SiTeSe (space group Cc) | r²SCAN+rVV10 | ρ 4.40 g/cm³ | energy relative to competing phases 20 meV/atom | energy of cohesion 3.61 eV atom⁻¹